Calculated properties

* rhombohedral Rb<sub>5</sub>CuBi<sub>2</sub> (R-3m, no. 166): TASK (remark: doubtful) hole mass (harmonic mean over directions) 1.827 m_e
* Pb<sub>8</sub>S<sub>4</sub>TeSe<sub>3</sub>, two-dimensional crystal: PBEsol hole mass (harmonic mean over directions) 0.185 m_e, energy of mixing from Pb2SSe and Pb2STe as such sheets 0.395 meV/atom
* Bi2SSeI2 (Pm), sheet, 2 layers: rVV10 hole mass (harmonic mean over directions) 1.502 m_e
* orthorhombic CsLiAg<sub>2</sub>Br<sub>4</sub> (I222, no. 23): EV93 hole mass (harmonic mean over directions) 0.994 m_e
* LN-type ZnSnO<sub>3</sub>: PBEsol hole mass (harmonic mean over directions) 2.191 m_e, shear modulus (Hill average) 77.97 GPa, Young's modulus (Hill average) 205.2 GPa, elastic constant C11 317.1 GPa, elastic constant C12 151.9 GPa, elastic constant C13 124.4 GPa
* monoclinic CsZnAs (C2/m, no. 12): LDA+U (remark: doubtful) hole mass (harmonic mean over directions) 0.300 m_e
* tetragonal Sr<sub>2</sub>ZnO<sub>2</sub>I<sub>2</sub> (I4/mmm, no. 139), two-dimensional crystal, thickness of 3 layers: rVV10 hole mass (harmonic mean over directions) 0.508 m_e
* orthorhombic WMoSeTe<sub>3</sub> (Pmn2<sub>1</sub>, no. 31): r2SCAN+rVV10 hole mass (harmonic mean over directions) 1.462 m_e
* orthorhombic Mg<sub>2</sub>GeO<sub>4</sub> (Fddd, no. 70): r2SCAN hole mass (harmonic mean over directions) 1.514 m_e
* monoclinic Pb<sub>2</sub>SeO<sub>4</sub>F<sub>2</sub> (C2/c, no. 15): LDA hole mass (harmonic mean over directions) 1.121 m_e
* Ca2MnBr6 (C2/m): rVV10 (remark: doubtful) hole mass (harmonic mean over directions) 1.691 m_e
* orthorhombic MgCd<sub>3</sub>Te<sub>2</sub>Se<sub>2</sub> (Cmm2, no. 35): PBEsol+D3(BJ) hole mass (harmonic mean over directions) 0.236 m_e, shear modulus (Hill average) 13.73 GPa, Young's modulus (Hill average) 37.70 GPa, highest zone-centre vibration of the computed cell 299.8 cm⁻¹, Poisson's ratio (Hill average) 0.373, longitudinal speed of sound in a polycrystal 3.573 km/s
* orthorhombic HfSi<sub>3</sub>O<sub>8</sub> (Immm, no. 71): PBEsol hole mass (harmonic mean over directions) 1.528 m_e
* trigonal KMgSbBr<sub>6</sub> (P312, no. 149): r2SCAN (remark: doubtful) hole mass (harmonic mean over directions) 6.205 m_e
* tetragonal PoGa<sub>2</sub>Se<sub>4</sub> (I4/m, no. 87): PBEsol hole mass (harmonic mean over directions) 0.678 m_e, shear modulus (Hill average) 20.40 GPa, Young's modulus (Hill average) 46.96 GPa, elastic constant C11 49.76 GPa, elastic constant C12 -4.53 GPa
* FrKCl2 (R-3m): r2SCAN (remark: doubtful) hole mass (harmonic mean over directions) 1.637 m_e
* Sr5Nb4O15 (P-3m1): r2SCAN hole mass (harmonic mean over directions) 1.431 m_e
* orthorhombic YTeBr (Pmmn, no. 59): mBEEF (remark: doubtful) hole mass (harmonic mean over directions) 0.548 m_e
* triclinic Ba<sub>2</sub>PN<sub>3</sub> (P-1, no. 2): LDA (remark: doubtful) hole mass (harmonic mean over directions) 1.641 m_e
* WMoS2Se2 (P2/m): MS1 hole mass (harmonic mean over directions) 0.949 m_e
* tetragonal Mg<sub>3</sub>SnSe<sub>4</sub> (I-42m, no. 121): r2SCAN hole mass (harmonic mean over directions) 0.744 m_e
* CsTl4I5 (Immm): GAM (remark: doubtful) hole mass (harmonic mean over directions) 0.745 m_e
* orthorhombic CsMgZn<sub>3</sub>P<sub>3</sub> (Pmm2, no. 25): HSE06 hole mass (harmonic mean over directions) 0.439 m_e
* monoclinic RbTlIn<sub>2</sub>Cl<sub>4</sub> (P2/m, no. 10): HSE06 (remark: doubtful) hole mass (harmonic mean over directions) 0.456 m_e
* monoclinic InSeO3F (P21/m): r2SCAN+rVV10 hole mass (harmonic mean over directions) 1.420 m_e
* orthorhombic TiSiO<sub>4</sub> (Pmmm, no. 47): r2SCAN hole mass (harmonic mean over directions) 1.972 m_e
* monoclinic Lu<sub>4</sub>Te<sub>3</sub>O<sub>4</sub> (C2/m, no. 12): mBJ (remark: doubtful) hole mass (harmonic mean over directions) 0.054 m_e
* monoclinic Ga<sub>4</sub>Ge<sub>4</sub>Te<sub>3</sub>S (Pm, no. 6): TASK hole mass (harmonic mean over directions) 0.278 m_e
* monoclinic Hf<sub>2</sub>ZrS<sub>4</sub>Se<sub>2</sub> (Cm, no. 8), two-dimensional crystal, thickness of 2 layers: LDA hole mass (harmonic mean over directions) 0.190 m_e
* Al2Ga4P5As (P1): PBEsol hole mass (harmonic mean over directions) 0.236 m_e, shear modulus (Hill average) 48.81 GPa, Young's modulus (Hill average) 122.4 GPa, highest zone-centre vibration of the computed cell 440.9 cm⁻¹, energy of mixing from Ga6P5As and Al6P5As in the C2 structure 4.754 meV/atom, Poisson's ratio (Hill average) 0.254
* tetragonal MgHgTe<sub>2</sub> (I-42d, no. 122): r2SCAN hole mass (harmonic mean over directions) 0.267 m_e
* CsTl3Cd2Ti2O8 (P-4): mBJ hole mass (harmonic mean over directions) 1.862 m_e, median energy of the optical transitions 7.191 eV